We ran r2SCAN on tetradymite-type Hf2PTe2 and found that its resistivity temperature coefficient α at 300 K is 0.36 % per K, its electrical resistivity at 77 K is 8.0 uOhm cm, its ρ_wire (8 nm, 300 K, best of three axes) is 44 uOhm cm, its current-weighted average electron MFP ⟨ℓ⟩ at 300 K is 5.7 nm, its Drude scattering time τ at 300 K is 8.2 fs and its electron thermal conductivity k_e at 300 K (WF law) is 17 W/(m·K).